Calculated properties

## Cd-doped InSb (F-43m, 2.3×10²⁰ cm⁻³, 1.56% of In sites substituted), without spin-orbit coupling, r2SCAN+rVV10 cell size and shape kept as before doping, periodically spaced neutral dopants
LAK on r2SCAN geometries results
remark: not checked against measurements
dopant scattering potential for holes (rms matrix element times cell volume, between states 0.42 Å⁻¹ apart and 0.18 eV from the band edge): 58 eV Å³

## Sn-doped InSb (F-43m, 4.5×10²⁰ cm⁻³, 3.12% of Sb sites substituted), without spin-orbit coupling, r2SCAN+rVV10 cell size and shape kept as before doping, periodically spaced neutral dopants
TASK on r2SCAN geometries results
remark: not checked against measurements
dopant scattering potential for holes (rms matrix element times cell volume, between states 0.48 Å⁻¹ apart and 0.25 eV from the band edge): 97 eV Å³

## ZnSe (F-43m) with N on 1.56% of the Se sites (3.4×10²⁰ cm⁻³), periodic array of neutral dopants, at the undoped r2SCAN lattice, no spin-orbit coupling
LAK on r2SCAN geometries results
remark: not checked against measurements
dopant scattering potential for holes (rms matrix element times cell volume, between states 0.48 Å⁻¹ apart and 0.13 eV from the band edge): 17 eV Å³

## GaSb (F-43m) at 6.25% Be occupancy of the Ga site (1.1×10²¹ Be atoms per cm³), without spin-orbit coupling, r2SCAN+rVV10 cell size and shape kept as before doping, periodically spaced neutral dopants
HSE06 on r2SCAN geometries results
remark: not checked against measurements
dopant scattering potential for holes (rms matrix element times cell volume, between states 0.73 Å⁻¹ apart and 0.32 eV from the band edge): 15 eV Å³

## GaAlAs2 (P-4m2) with Be on 12.5% of the Ga sites (1.4×10²¹ cm⁻³), ordered alloy, periodic array of neutral dopants, at the undoped r2SCAN lattice, no spin-orbit coupling
LAK on r2SCAN geometries results
remark: not checked against measurements
dopant scattering potential for holes (rms matrix element times cell volume, between states 0.78 Å⁻¹ apart and 0.23 eV from the band edge): 19 eV Å³

## GaAs (F-43m) at 6.25% Sn occupancy of the As site (1.4×10²¹ Sn atoms per cm³), periodically repeated neutral dopants, lattice constants fixed at the undoped r2SCAN values, no SOC
DFT-r2SCAN results
remark: not checked against measurements
dopant scattering potential for holes (rms matrix element times cell volume, between states 0.78 Å⁻¹ apart and 0.29 eV from the band edge): 170 eV Å³

## BP (F-43m) with C on 3.12% of the P sites (1.3×10²¹ cm⁻³), periodic array of neutral dopants, at the undoped r2SCAN lattice, no spin-orbit coupling
LAK on r2SCAN geometries results
remark: not checked against measurements
dopant scattering potential for holes (rms matrix element times cell volume, between states 0.69 Å⁻¹ apart and 0.43 eV from the band edge): 24 eV Å³

## Be-doped AlP (F-43m, 7.6×10²⁰ cm⁻³, 3.12% of Al sites substituted), periodically repeated neutral dopants, lattice constants fixed at the undoped r2SCAN values, no SOC
TASK on r2SCAN geometries results
remark: not checked against measurements
dopant scattering potential for holes (rms matrix element times cell volume, between states 0.57 Å⁻¹ apart and 0.15 eV from the band edge): 34 eV Å³

## Fd-3m Ge_(1−x)Zn_x with x = 1.56% (6.8×10²⁰ substitutional Zn atoms per cm³), regularly spaced neutral dopants, constrained to the pristine r2SCAN cell, no SO coupling, CBM assigned to the L point
LAK on r2SCAN geometries results
remark: not checked against measurements
dopant scattering potential for holes (rms matrix element times cell volume, between states 0.55 Å⁻¹ apart and 0.38 eV from the band edge): 130 eV Å³